non-crystalline SiO2 with 4.1 surface OH groups per square nanometer, SiH3(NSi2H6) adsorbed, lateral cell area 1.45 nm², under 10 Pa of gas / transition-state theory on ωB97M-V//r2SCAN+rVV10 (remark: not checked against measurements; one patch of a glass that a learned potential made; the slab has a lower form) / log10 of the equilibrium fractional coverage by the intact molecule at 250 °C, ignoring reactions: -6.6